Compound	Space group	Method	Incompressibility [GPa]
PbHgKCs	Ama2, orthorhombic	PET-OMat-S (machine-learned potential)	10
InPd$_6$Y$_2$	P-3m1, trigonal	PBEsol	127
Al$_4$Cu$_2$Ag	Cmmm, orthorhombic	PET-OMat-S (machine-learned potential)	94
AuPd$_2$Nb	R-3m, rhombohedral	r2SCAN	169
Sc$_3$GeN	Pm-3m, cubic	N12	126
TiBaP$_2$	R-3m, rhombohedral	HSE06	76
PtAgSr$_6$	P3, trigonal	PET-OMat-S (machine-learned potential)	17
SrB$_2$O$_3$F$_2$	P31m, trigonal	SevenNet-0 (machine-learned potential)	70